{"compound": "Te2As2Se", "system": "Bi(Te) in a sheet, 1 in 24", "method": "DFT (r2SCAN)", "average distance from the dopant site to its 3 nearest neighbors [Å]": 2.800}
{"compound": "YCo2Ga2", "space_group": "P4/nmm, #129", "method": "MACE-MPA-0 (machine-learned potential)", "bulk modulus K [GPa]": 102}
{"compound": "(101) Nb4NiAs surface", "space_group": "P4/mcc, #124", "system": "7.8 Å film", "method": "DFT (r2SCAN)", "average DOS within approximately ±0.2 eV of the Fermi level [states/eV per atom]": 0.925}
{"compound": "(101) Hf4MoGe3 surface", "space_group": "I4/mcm, #140", "system": "9.3 Å film", "method": "DFT (r2SCAN)", "mean nearest-neighbour (NN) spacing [Å]": 2.678, "extent of the slab's atomic coordinates along the surface normal [Å]": 8.075, "shortest interatomic distance d_min [Å]": 2.495}
{"compound": "(001) Sn3Se4 surface", "space_group": "C2/m, #12", "system": "18.6 Å film", "method": "MACE-MPA-0 (machine-learned potential)", "surface energy γ [J m-2]": 0.32}
{"compound": "foordite (Nb2SnO6)", "method": "DFT (r2SCAN)", "enthalpy of formation [eV/atom]": -2.59}
{"compound": "(100) Cd2HgSSe2 surface", "space_group": "I-4m2, #119", "system": "4.3 Å film", "method": "PBEsol+D3", "ionisation energy [eV]": 5.64}
{"compound": "GaAl6P4As3", "space_group": "Imm2", "system": "Si substituting for P (site 2 of 2), 1 in 8", "method": "DFT (r2SCAN)", "energy of substitution [eV]": 2.84}
{"compound": "Cu3SbSe4", "space_group": "P-43m, #215", "method": "DFT (LDA)", "average DOS within approximately ±0.4 eV of the Fermi level [states/eV per atom]": 0.457}
{"compound": "Hf2TiInN", "space_group": "P4/mmm, #123", "system": "In(Ti)^×, 30-atom cell", "method": "DFT (PBEsol)", "average outward displacement of the defect's nearest neighbors [Å]": 0.223, "maximum host-atom displacement [Å]": 0.223}
{"compound": "SrV2MoO8", "space_group": "C2/m, #12", "method": "DFT (PBEsol)", "a [Å]": 9.580, "cell length b [Å]": 5.524, "c-axis length [Å]": 6.698, "volumetric mass density [g/cm³]": 3.874, "mean nearest-neighbour (NN) spacing [Å]": 1.806, "average distance between Sr and its 6 nearest neighbours [Å]": 2.637}
{"compound": "TiIr3O8", "space_group": "R-3", "system": "N substituting for O (next to 3 Ir), 1 in 16", "method": "DFT (PBEsol)", "energy of substitution [eV]": 1.69}
{"compound": "LiC2H3O5", "space_group": "P1, #1", "method": "CAM-B3LYP", "calculated largest energy gap near the Fermi level [eV]": 8.541, "calculated energy gap between occupied and unoccupied states [eV]": 8.541}
{"compound": "Sn4Si4CGe7", "space_group": "P1, #1", "system": "In(Si) (site 4 of 4), 1 in 8", "method": "DFT (r2SCAN)", "energy of substitution [eV]": 0.31}
{"compound": "Ba2HfS2Se2", "space_group": "I4/mmm", "method": "hybrid DFT (HSE06)", "atomic volume [Å^3/atom]": 28.8}
{"compound": "(010) MgNiSi surface", "space_group": "Pnma, #62", "system": "9.9 Å film", "method": "DFT (r2SCAN)", "work function Φ [eV]": 4.41}